{"compound": "added Sn atom in a-Si3N4", "system": "in charge state +4, E_F = (E_VBM + E_CBM)/2, averaged over the most favourable site per cell", "method": "r2SCAN", "remark": "not checked against measurements; a learned potential made the glass; charge or spin leaves the guest in some cells; an electronic state is unsure; the guest binds to a flaw of the glass in some cells", "solution energy with respect to elemental bulk Sn [eV]": 6.93, "solution energy relative to a free Sn atom [eV]": 3.80}